DFT results

crystal & system & method & remark & result \\
\hline
a-In-Ga-O (cation ratio In:Ga = 1:2) & Ga atom (bonded to 4 O; 3.61 Å from the defect) at an O vacancy (charge 0; the missing O was bonded to 2 In and 1 Ga; nearest metals In at 1.6 Å, Ga at 1.8 Å, In at 2.7 Å, Ga at 3.0 Å and Ga at 3.3 Å) & LAK on r2SCAN geometries & such values missed their lab check; a learned potential made the glass & quadrupole coupling C_Q of ⁷¹Ga 19.7 MHz \\
Ga₂O₃ with an amorphous structure & Ga atom (bonded to 4 O; to 5 O without the defect; 3.47 Å from the defect) at an O vacancy (charge +2; the missing O was bonded to 3 Ga; nearest metals Ga at 1.9 Å, Ga at 1.9 Å, Ga at 2.0 Å, Ga at 3.1 Å and Ga at 3.2 Å) & LAK on r2SCAN geometries & such values missed their lab check; a learned potential made the glass & quadrupole coupling C_Q of ⁷¹Ga 26.7 MHz \\
amorphous oxide with a metal composition of In:Ga:Zn = 1:4:1 & Ga atom (bonded to 4 O at 1.81 to 1.89 Å), sample 7, generated by quenching, no defect introduced & r2SCAN with semicore states & such values missed their lab check; a learned potential made the glass & quadrupole coupling C_Q of ⁷¹Ga 12.8 MHz \\
amorphous In-Ga oxide (In:Ga = 1:5) & Ga atom (bonded to 5 O; 3.24 Å from the defect) at interstitial H (charge -1; as H on metal; nearest metals Ga at 1.7 Å, Ga at 1.8 Å, Ga at 2.7 Å, Ga at 3.2 Å and Ga at 3.2 Å) & HSE06 on r2SCAN geometries & such values missed their lab check; a learned potential made the glass; usually not the lowest form at this charge & quadrupole coupling C_Q of ⁷¹Ga 18.8 MHz \\
amorphous Ga-Zn oxide (Ga:Zn = 5:1) & Ga atom (bonded to 5 O; 3.08 Å from the defect) at interstitial H (charge -1; as H on metal; nearest metals Ga at 1.6 Å, Ga at 2.6 Å, Ga at 2.7 Å, Ga at 2.8 Å and Zn at 2.9 Å) & LAK on r2SCAN geometries & such values missed their lab check; a learned potential made the glass; usually not the lowest form at this charge; the sign means little, as η is near 1 & quadrupole coupling C_Q of ⁷¹Ga -16.1 MHz \\
a-Ga-Zn-O (cation ratio Ga:Zn = 1:2) & Ga atom (bonded to 4 O at 1.81 to 1.92 Å), sample 7, generated by quenching, no defect introduced & LAK on r2SCAN geometries & such values missed their lab check; a learned potential made the glass & quadrupole coupling C_Q of ⁷¹Ga -17.7 MHz \\
a-Ga-Zn-O (cation ratio Ga:Zn = 1:1) & Ga atom (neighbours O at 1.82, 1.84, 1.85 and 1.86 Å; nearest metal Ga at 2.80 Å; 2.42 Å from the defect) at interstitial H (charge +1; as a hydroxyl; nearest metals Ga at 2.4 Å, Zn at 2.6 Å, Ga at 2.7 Å, Zn at 2.9 Å and Ga at 3.1 Å) & HSE06 on r2SCAN geometries & such values missed their lab check; a learned potential made the glass & quadrupole coupling C_Q of ⁷¹Ga -10.2 MHz; field-gradient asymmetry η 0.42 \\
amorphous oxide with a metal composition of In:Ga:Zn = 3:2:1 & Ga atom (bonded to 4 O; to 6 O without the defect; 2.49 Å from the defect) at an O vacancy (charge +2; the missing O was bonded to 1 In, 2 Ga and 1 Zn; nearest metals Zn at 2.4 Å, Ga at 2.5 Å, In at 2.8 Å, Ga at 2.9 Å and Ga at 3.5 Å) & LAK on r2SCAN geometries & such values missed their lab check; a learned potential made the glass & quadrupole coupling C_Q of ⁷¹Ga -13.6 MHz \\
amorphous oxide with a metal composition of In:Ga:Zn = 1:3:6 & Ga atom (with a share of the trapped electrons; neighbours O at 1.88, 1.91 and 1.92 Å; nearest metal Zn at 2.56 Å; 1.56 Å from the defect) at an O vacancy (charge 0; the missing O was bonded to 1 Ga and 3 Zn; nearest metals Zn at 1.4 Å, Ga at 1.6 Å, Zn at 2.4 Å, Zn at 2.6 Å and Zn at 3.3 Å) & r²SCAN & such values missed their lab check; a learned potential made the glass; includes a lasting rearrangement of the glass & quadrupole coupling C_Q of ⁷¹Ga -18.8 MHz; field-gradient asymmetry η 0.29 \\
a-Ga-Zn-O (cation ratio Ga:Zn = 2:1) & Ga atom (bonded to 4 O at 1.79 to 1.89 Å), sample 4, generated by quenching, no defect introduced & r2SCAN with semicore states & such values missed their lab check; a learned potential made the glass; the sign means little, as η is near 1 & quadrupole coupling C_Q of ⁷¹Ga -16.3 MHz \\
a-In-Ga-O (cation ratio In:Ga = 2:1) & Ga atom (bonded to 5 O; 3.84 Å from the defect) at an O vacancy (charge +2; the missing O was bonded to 3 In and 1 Ga; nearest metals Ga at 1.8 Å, In at 2.1 Å, In at 2.1 Å, In at 2.6 Å and Ga at 3.8 Å) & HSE06 on r2SCAN geometries & such values missed their lab check; a learned potential made the glass; includes a lasting rearrangement of the glass & quadrupole coupling C_Q of ⁷¹Ga 14.2 MHz \\
amorphous oxide with a metal composition of In:Ga:Zn = 2:3:1 & Ga atom (bonded to 4 O; 3.19 Å from the defect) at interstitial H (charge -1; as H on metal; nearest metals Ga at 1.9 Å, In at 1.9 Å, Ga at 3.0 Å, Ga at 3.2 Å and Ga at 3.3 Å) & HSE06 on r2SCAN geometries & such values missed their lab check; a learned potential made the glass; usually not the lowest form at this charge & quadrupole coupling C_Q of ⁷¹Ga 13.7 MHz \\